Relaxed structures from a DFT study of Al(acac)(CH3) adsorbed on Al-terminated Ni2Al3(10-11)

They can include metastable forms and reference structures, such as a clean host or a free molecule. Learned potentials proposed many of the starting structures, and made any amorphous part.

A slab (Al61C6H10Ni30O2), relaxed in rev-vdW-DF2 with the first 50 atoms held:
109
Lattice="11.7163 0 0 -5.5533 10.3166 0 0 0 27.5" pbc="T T F"
Al 5.361 1.13 6
Al 1.908 3.193 6
Al -1.546 5.256 6
Al 6.716 7.32 6
Al 3.262 9.383 6
Al 2.685 0.572 6.108
Al 8.154 1.882 6.054
Al -0.769 2.635 6.108
Al 4.7 3.946 6.054
Al 7.493 4.698 6.108
Al 1.246 6.009 6.054
Al 4.039 6.762 6.108
Al -2.208 8.072 6.054
Al 0.585 8.825 6.108
Al 6.055 10.136 6.054
Ni 9.837 0.777 7.418
Ni 6.383 2.841 7.418
Ni 2.929 4.904 7.418
Ni -0.524 6.967 7.418
Ni -3.978 9.031 7.418
Ni 7.162 0.221 7.528
Ni 3.708 2.284 7.528
Ni 0.254 4.348 7.528
Ni -3.2 6.411 7.528
Ni 5.063 8.474 7.528
Al 2.598 0.427 8.839
Al -0.856 2.49 8.839
Al 7.407 4.553 8.839
Al 3.953 6.617 8.839
Al 0.499 8.68 8.839
Al 5.391 1.179 8.892
Al 8.184 1.932 8.946
Al 1.937 3.243 8.892
Al 4.73 3.995 8.946
Al -1.517 5.306 8.892
Al 1.276 6.059 8.946
Al 6.746 7.369 8.892
Al -2.178 8.122 8.946
Al 3.292 9.433 8.892
Al 6.085 10.185 8.946
Ni 7.074 0.074 10.257
Ni 3.62 2.138 10.257
Ni 0.166 4.201 10.257
Ni -3.287 6.264 10.257
Ni 4.975 8.328 10.257
Ni 0.945 1.582 10.366
Ni 9.207 3.645 10.366
Ni 5.753 5.708 10.366
Ni 2.299 7.771 10.366
Ni -1.155 9.835 10.366
Al 8.107 1.798 11.646
Al 1.197 5.935 11.649
Al -2.257 7.977 11.648
Al 6.019 10.053 11.614
Al 2.61 0.45 11.704
Al 5.418 1.244 11.728
Al -0.834 2.517 11.696
Al 4.64 3.855 11.687
Al 7.415 4.585 11.723
Al 3.951 6.63 11.72
Al 3.342 9.471 11.742
Al 1.954 3.303 11.759
Al -1.486 5.347 11.76
Al 6.759 7.402 11.751
Al 0.539 8.727 11.765
Ni 9.912 0.878 13.211
Ni 0.833 1.377 13.204
Ni 6.436 2.915 13.249
Ni 9.112 3.489 13.17
Ni 5.632 5.514 13.222
Ni -3.954 9.077 13.22
Ni -1.254 9.675 13.16
Ni 3.002 4.966 13.284
Ni -0.492 7.037 13.267
Ni 2.164 7.577 13.26
Al 5.81 9.763 14.341
Al 5.507 1.044 14.409
Al 8.086 1.706 14.433
Al -0.706 2.735 14.439
Al 1.066 5.682 14.41
Al 6.762 7.25 14.442
Al 3.114 9.462 14.402
Al 2.636 0.494 14.478
Al 1.938 3.145 14.452
Al 7.498 4.692 14.516
Al -1.611 5.276 14.46
Al 4.093 6.892 14.464
Al -2.333 7.897 14.472
Al 4.588 3.68 14.571
Al 0.497 8.738 14.647
O 5.407 0.735 16.273
O 2.758 0.437 16.365
C 0.004 9.598 16.549
Al 3.992 1.865 16.668
H -4.591 8.889 16.984
C -1.265 8.998 17.001
C -2.529 9.506 16.951
H 2.045 9.872 17.22
H -1.162 8.038 17.517
C 1.101 9.444 17.594
C -3.713 8.932 17.652
H 1.275 8.38 17.818
H -3.507 7.921 18.028
C 3.828 2.456 18.529
H -3.986 9.582 18.502
H 0.835 9.961 18.534
H 2.916 3.054 18.684
H 4.687 3.072 18.834
H 3.781 1.585 19.203

A slab (Al61C6H10Ni30O2), relaxed in rev-vdW-DF2 with the first 50 atoms held:
109
Lattice="11.7163 0 0 -5.5533 10.3166 0 0 0 27.5" pbc="T T F"
Al 5.361 1.13 6
Al 1.908 3.193 6
Al -1.546 5.256 6
Al 6.716 7.32 6
Al 3.262 9.383 6
Al 2.685 0.572 6.108
Al 8.154 1.882 6.054
Al -0.769 2.635 6.108
Al 4.7 3.946 6.054
Al 7.493 4.698 6.108
Al 1.246 6.009 6.054
Al 4.039 6.762 6.108
Al -2.208 8.072 6.054
Al 0.585 8.825 6.108
Al 6.055 10.136 6.054
Ni 9.837 0.777 7.418
Ni 6.383 2.841 7.418
Ni 2.929 4.904 7.418
Ni -0.524 6.967 7.418
Ni -3.978 9.031 7.418
Ni 7.162 0.221 7.528
Ni 3.708 2.284 7.528
Ni 0.254 4.348 7.528
Ni -3.2 6.411 7.528
Ni 5.063 8.474 7.528
Al 2.598 0.427 8.839
Al -0.856 2.49 8.839
Al 7.407 4.553 8.839
Al 3.953 6.617 8.839
Al 0.499 8.68 8.839
Al 5.391 1.179 8.892
Al 8.184 1.932 8.946
Al 1.937 3.243 8.892
Al 4.73 3.995 8.946
Al -1.517 5.306 8.892
Al 1.276 6.059 8.946
Al 6.746 7.369 8.892
Al -2.178 8.122 8.946
Al 3.292 9.433 8.892
Al 6.085 10.185 8.946
Ni 7.074 0.074 10.257
Ni 3.62 2.138 10.257
Ni 0.166 4.201 10.257
Ni -3.287 6.264 10.257
Ni 4.975 8.328 10.257
Ni 0.945 1.582 10.366
Ni 9.207 3.645 10.366
Ni 5.753 5.708 10.366
Ni 2.299 7.771 10.366
Ni -1.155 9.835 10.366
Al 8.091 1.806 11.645
Al 4.671 3.849 11.64
Al 1.194 5.937 11.642
Al 2.593 0.424 11.679
Al -0.862 2.5 11.696
Al 1.968 3.304 11.723
Al 7.424 4.58 11.734
Al 3.985 6.654 11.715
Al 6.779 7.417 11.732
Al -2.272 7.974 11.68
Al 0.5 8.682 11.686
Al 5.995 10.024 11.711
Al -1.481 5.346 11.761
Al 3.311 9.491 11.77
Al 5.403 1.194 11.857
Ni 0.832 1.443 13.133
Ni 9.08 3.459 13.198
Ni 2.973 5.026 13.227
Ni 5.64 5.504 13.201
Ni 2.229 7.599 13.181
Ni -3.915 9.113 13.228
Ni -1.263 9.671 13.153
Ni 9.954 0.843 13.318
Ni 6.433 2.894 13.32
Ni -0.503 7.091 13.294
Al 2.679 0.705 14.418
Al 7.989 1.508 14.389
Al -0.741 2.745 14.435
Al 1.849 3.255 14.375
Al 4.474 3.616 14.387
Al -1.634 5.304 14.441
Al 1.068 5.794 14.412
Al 6.735 7.33 14.393
Al 0.714 8.956 14.389
Al 7.497 4.739 14.498
Al 4.095 6.767 14.501
Al 3.445 9.303 14.458
Al -2.293 7.992 14.618
Al 5.326 1.07 14.714
Al 6.132 10.054 14.73
O 2.308 0.557 16.243
O -2.144 8.485 16.444
C -4.57 10.282 16.602
Al -1.579 10.277 16.815
H 0.151 1.925 17.057
C -3.29 8.152 17.21
C -4.37 8.965 17.247
H -2.846 6.057 17.346
C 0.298 0.947 17.546
H 11.025 0.564 17.843
H 6.512 8.62 17.866
C -3.111 6.903 18.003
H 0.898 1.115 18.459
H 7.689 6.649 18.552
C 4.382 0.099 18.729
H -2.285 7.028 18.724
H 4.459 1.154 19.035
H -0.21 9.934 18.969
H -1.954 9.942 19.344

A slab (Al61C6H10Ni30O2), relaxed in rev-vdW-DF2 with the first 50 atoms held:
109
Lattice="11.7163 0 0 -5.5533 10.3166 0 0 0 27.5" pbc="T T F"
Al 5.361 1.13 6
Al 1.908 3.193 6
Al -1.546 5.256 6
Al 6.716 7.32 6
Al 3.262 9.383 6
Al 2.685 0.572 6.108
Al 8.154 1.882 6.054
Al -0.769 2.635 6.108
Al 4.7 3.946 6.054
Al 7.493 4.698 6.108
Al 1.246 6.009 6.054
Al 4.039 6.762 6.108
Al -2.208 8.072 6.054
Al 0.585 8.825 6.108
Al 6.055 10.136 6.054
Ni 9.837 0.777 7.418
Ni 6.383 2.841 7.418
Ni 2.929 4.904 7.418
Ni -0.524 6.967 7.418
Ni -3.978 9.031 7.418
Ni 7.162 0.221 7.528
Ni 3.708 2.284 7.528
Ni 0.254 4.348 7.528
Ni -3.2 6.411 7.528
Ni 5.063 8.474 7.528
Al 2.598 0.427 8.839
Al -0.856 2.49 8.839
Al 7.407 4.553 8.839
Al 3.953 6.617 8.839
Al 0.499 8.68 8.839
Al 5.391 1.179 8.892
Al 8.184 1.932 8.946
Al 1.937 3.243 8.892
Al 4.73 3.995 8.946
Al -1.517 5.306 8.892
Al 1.276 6.059 8.946
Al 6.746 7.369 8.892
Al -2.178 8.122 8.946
Al 3.292 9.433 8.892
Al 6.085 10.185 8.946
Ni 7.074 0.074 10.257
Ni 3.62 2.138 10.257
Ni 0.166 4.201 10.257
Ni -3.287 6.264 10.257
Ni 4.975 8.328 10.257
Ni 0.945 1.582 10.366
Ni 9.207 3.645 10.366
Ni 5.753 5.708 10.366
Ni 2.299 7.771 10.366
Ni -1.155 9.835 10.366
Al 8.107 1.803 11.638
Al 1.201 5.926 11.642
Al 6.008 10.049 11.619
Al 2.605 0.445 11.7
Al -0.852 2.503 11.692
Al 4.638 3.858 11.653
Al 7.432 4.585 11.734
Al 3.952 6.628 11.702
Al 6.76 7.415 11.723
Al -2.261 7.962 11.703
Al 0.508 8.679 11.702
Al 5.422 1.226 11.756
Al 1.95 3.276 11.817
Al -1.474 5.346 11.764
Al 3.316 9.47 11.776
Ni 5.66 5.539 13.147
Ni 0.817 1.396 13.182
Ni 9.105 3.479 13.202
Ni 2.192 7.564 13.218
Ni -3.926 9.054 13.187
Ni -1.25 9.707 13.171
Ni 9.912 0.866 13.259
Ni 6.418 2.906 13.268
Ni 2.972 4.984 13.278
Ni -0.503 7.074 13.312
Al 5.879 9.76 14.345
Al 8.016 1.613 14.389
Al -0.673 2.809 14.416
Al -1.715 5.367 14.448
Al 1.012 5.64 14.386
Al 4.14 6.862 14.437
Al 6.856 7.222 14.39
Al 0.625 8.889 14.439
Al 2.562 0.461 14.467
Al 5.36 1.139 14.501
Al 4.599 3.795 14.467
Al 7.457 4.654 14.545
Al 3.231 9.378 14.477
Al 1.999 3.103 14.589
Al -2.244 8.071 14.72
O 2.676 0.138 16.291
O 5.136 1.139 16.428
C -2.31 9.102 16.599
Al 3.396 1.806 16.711
C -0.944 9.216 17.145
C -0.085 10.267 17.099
H 7.575 0.36 17.183
H -4.27 8.355 17.157
C -3.263 8.45 17.593
H -0.599 8.341 17.706
C 6.753 0.046 17.85
H -2.914 7.439 17.854
H 1.467 9.403 18.311
H -3.343 9.047 18.52
H 6.666 0.811 18.64
C 3.201 2.445 18.551
H 3.709 3.41 18.703
H 2.142 2.581 18.817
H 3.637 1.719 19.258

A slab (Al61C6H10Ni30O2), relaxed in rev-vdW-DF2 with the first 50 atoms held:
109
Lattice="11.7163 0 0 -5.5533 10.3166 0 0 0 27.5" pbc="T T F"
Al 5.361 1.13 6
Al 1.908 3.193 6
Al -1.546 5.256 6
Al 6.716 7.32 6
Al 3.262 9.383 6
Al 2.685 0.572 6.108
Al 8.154 1.882 6.054
Al -0.769 2.635 6.108
Al 4.7 3.946 6.054
Al 7.493 4.698 6.108
Al 1.246 6.009 6.054
Al 4.039 6.762 6.108
Al -2.208 8.072 6.054
Al 0.585 8.825 6.108
Al 6.055 10.136 6.054
Ni 9.837 0.777 7.418
Ni 6.383 2.841 7.418
Ni 2.929 4.904 7.418
Ni -0.524 6.967 7.418
Ni -3.978 9.031 7.418
Ni 7.162 0.221 7.528
Ni 3.708 2.284 7.528
Ni 0.254 4.348 7.528
Ni -3.2 6.411 7.528
Ni 5.063 8.474 7.528
Al 2.598 0.427 8.839
Al -0.856 2.49 8.839
Al 7.407 4.553 8.839
Al 3.953 6.617 8.839
Al 0.499 8.68 8.839
Al 5.391 1.179 8.892
Al 8.184 1.932 8.946
Al 1.937 3.243 8.892
Al 4.73 3.995 8.946
Al -1.517 5.306 8.892
Al 1.276 6.059 8.946
Al 6.746 7.369 8.892
Al -2.178 8.122 8.946
Al 3.292 9.433 8.892
Al 6.085 10.185 8.946
Ni 7.074 0.074 10.257
Ni 3.62 2.138 10.257
Ni 0.166 4.201 10.257
Ni -3.287 6.264 10.257
Ni 4.975 8.328 10.257
Ni 0.945 1.582 10.366
Ni 9.207 3.645 10.366
Ni 5.753 5.708 10.366
Ni 2.299 7.771 10.366
Ni -1.155 9.835 10.366
Al 8.104 1.805 11.638
Al 1.184 5.946 11.64
Al 6.035 10.051 11.622
Al 2.62 0.466 11.739
Al -0.834 2.507 11.691
Al 4.649 3.859 11.651
Al 7.425 4.59 11.732
Al 3.952 6.64 11.706
Al 6.762 7.418 11.727
Al -2.263 7.971 11.698
Al 3.347 9.481 11.73
Al 5.416 1.219 11.782
Al 1.95 3.302 11.76
Al -1.482 5.343 11.76
Al 0.531 8.728 11.771
Ni 9.93 0.878 13.217
Ni 0.84 1.379 13.231
Ni 9.107 3.471 13.179
Ni 5.635 5.524 13.186
Ni -3.924 9.078 13.204
Ni -1.254 9.687 13.173
Ni 6.429 2.906 13.282
Ni 2.978 5.001 13.253
Ni -0.516 7.052 13.279
Ni 2.162 7.577 13.251
Al 8.045 1.635 14.394
Al -0.688 2.78 14.42
Al 1.987 3.117 14.444
Al 4.554 3.7 14.437
Al -1.679 5.323 14.443
Al 1.024 5.66 14.385
Al 4.113 6.888 14.437
Al 6.812 7.244 14.384
Al 3.178 9.426 14.387
Al 5.858 9.766 14.353
Al 7.478 4.681 14.515
Al 2.619 0.467 14.601
Al 5.366 1.106 14.55
Al 0.518 8.747 14.641
Al -2.276 8.004 14.685
O 5.492 0.659 16.353
O -2.827 10.29 16.366
C -2.33 8.788 16.595
C 0.221 9.441 16.575
H 2.29 9.934 17.049
H -4.385 8.248 17.071
C -1.021 8.998 17.34
Al 4.04 0.619 17.499
C -3.375 8.183 17.509
C 1.44 9.378 17.476
H 1.752 8.33 17.614
H -3.149 7.118 17.679
H 3.346 3.023 18
H -0.821 8.226 18.092
H -3.398 8.693 18.491
H 1.224 9.805 18.474
C 3.654 2.167 18.624
H 4.533 2.483 19.207
H 2.836 1.969 19.333

A slab (Al61C6H10Ni30O2), relaxed in rev-vdW-DF2 with the first 50 atoms held:
109
Lattice="11.7163 0 0 -5.5533 10.3166 0 0 0 27.5" pbc="T T F"
Al 5.361 1.13 6
Al 1.908 3.193 6
Al -1.546 5.256 6
Al 6.716 7.32 6
Al 3.262 9.383 6
Al 2.685 0.572 6.108
Al 8.154 1.882 6.054
Al -0.769 2.635 6.108
Al 4.7 3.946 6.054
Al 7.493 4.698 6.108
Al 1.246 6.009 6.054
Al 4.039 6.762 6.108
Al -2.208 8.072 6.054
Al 0.585 8.825 6.108
Al 6.055 10.136 6.054
Ni 9.837 0.777 7.418
Ni 6.383 2.841 7.418
Ni 2.929 4.904 7.418
Ni -0.524 6.967 7.418
Ni -3.978 9.031 7.418
Ni 7.162 0.221 7.528
Ni 3.708 2.284 7.528
Ni 0.254 4.348 7.528
Ni -3.2 6.411 7.528
Ni 5.063 8.474 7.528
Al 2.598 0.427 8.839
Al -0.856 2.49 8.839
Al 7.407 4.553 8.839
Al 3.953 6.617 8.839
Al 0.499 8.68 8.839
Al 5.391 1.179 8.892
Al 8.184 1.932 8.946
Al 1.937 3.243 8.892
Al 4.73 3.995 8.946
Al -1.517 5.306 8.892
Al 1.276 6.059 8.946
Al 6.746 7.369 8.892
Al -2.178 8.122 8.946
Al 3.292 9.433 8.892
Al 6.085 10.185 8.946
Ni 7.074 0.074 10.257
Ni 3.62 2.138 10.257
Ni 0.166 4.201 10.257
Ni -3.287 6.264 10.257
Ni 4.975 8.328 10.257
Ni 0.945 1.582 10.366
Ni 9.207 3.645 10.366
Ni 5.753 5.708 10.366
Ni 2.299 7.771 10.366
Ni -1.155 9.835 10.366
Al 4.655 3.871 11.645
Al -2.254 8.009 11.625
Al 6.006 10.058 11.638
Al 2.603 0.449 11.711
Al 8.105 1.797 11.662
Al 7.4 4.551 11.734
Al -1.493 5.378 11.714
Al 1.195 5.908 11.655
Al 3.995 6.647 11.735
Al 6.776 7.421 11.746
Al 0.508 8.712 11.707
Al 3.326 9.475 11.72
Al 5.412 1.232 11.799
Al -0.821 2.555 11.766
Al 1.972 3.266 11.768
Ni 2.216 7.587 13.127
Ni 9.896 0.822 13.182
Ni 0.801 1.424 13.232
Ni 9.101 3.466 13.164
Ni 2.94 4.978 13.236
Ni -0.449 7.069 13.241
Ni -1.289 9.616 13.237
Ni 5.643 5.491 13.251
Ni -3.914 9.131 13.257
Ni 6.456 2.934 13.497
Al -1.343 5.136 14.35
Al -2.467 7.599 14.326
Al 2.735 0.759 14.43
Al 4.366 3.545 14.364
Al 6.58 7.39 14.42
Al 0.694 8.895 14.45
Al 3.357 9.265 14.382
Al 5.93 9.929 14.417
Al 5.361 1.032 14.485
Al 8.082 1.479 14.454
Al 1.648 3.287 14.452
Al 7.681 4.952 14.457
Al 1.169 5.903 14.504
Al 4.022 6.713 14.527
Al -0.955 2.498 14.724
O 8.314 1.966 16.241
Al 6.738 2.921 16.298
O 7.572 4.57 16.321
C 9.695 2.405 16.585
H 10.266 0.371 17.092
C 8.739 4.731 17.095
C 9.677 3.759 17.179
H -3.103 6.874 17.163
C 10.256 1.371 17.554
H -0.426 1.631 17.831
H 4.698 3.354 17.821
H -1.167 3.999 17.796
C -2.959 6.019 17.846
C 5.604 2.73 17.885
H 5.278 1.69 18.037
H -2.013 6.149 18.387
H 9.65 1.31 18.475
H 7.924 6.048 18.569
H 6.168 3.046 18.78
